DFT results

At the PET-OMat-S (machine-learned potential) level, intermetallic Ni6Al5In4 [#146] shows a formation energy per atom of -0.37 eV atom⁻¹.
At the PBEsol level, the (001) surface of FeB-type TiSi [Pnma] (9.9 Å film) shows a surface energy γ of 2.70 J/m².
At the HSE06+D3(BJ) level, the (11-20) surface plane of RbKH2 (rubidium potassium hydride) [#166] (4.1 Å thin film) shows an electron affinity (EA) of 0.83 eV.
According to PET-OMAD-S (machine-learned potential), the (11-20) surface of SrMgCuSb2 [P3m1] (8.9 Å film) has a surface energy γ of 0.50 J/m².